LAK on r²SCAN geometries gives an O atom (bonded to 2 In and 1 Zn; 3.26 Å from the defect) at interstitial H (charge -1; as a hydroxyl; nearest metals Ga at 2.4 Å, Zn at 2.6 Å, In at 2.8 Å, Ga at 3.1 Å and Zn at 3.3 Å) in InGaZnO$_4$ in the amorphous state (remark: such values missed their lab check; a learned potential made the glass; metals trap two of the electrons, and in HSE06 such forms are almost never as stable as charge +1; includes a lasting rearrangement of the glass) a NQCC C_Q for ¹⁷O of 4.87 MHz.